Calculated properties

r2SCAN+rVV10 run on alpha-cristobalite SiO2 (101) surface bearing 4.9 F per square nanometre, ligand transfer F* + GaCl3 → Cl* + GaFCl2, which hands Cl to a top Si atom (originally bonded to 3 O and 1 F), 1.63 nm² slab cell (remark: this method missed its lab check on barriers; a higher saddle may lie on the way) finished: forward activation barrier starting from the adsorbed reactant = 1.23 eV, transition-state energy vs. reactants at infinite separation = 0.71 eV, E_TS − E_products(ads) = 0.49 eV, max_(i<j) (E_j − E_i) along the reaction path, including desorption = 1.41 eV